crystal; case; functional; remark; calculated E_g [eV]
monolayer of MgBr2 stacked on an identically oriented ZrSe2 monolayer in the AbC BcA arrangement; sites labeled bottom to top, uppercase for anions and lowercase for cations, strained to the same lattice parameter; HSE06 on r²SCAN+rVV10 geometries; not checked against measurements; 1.23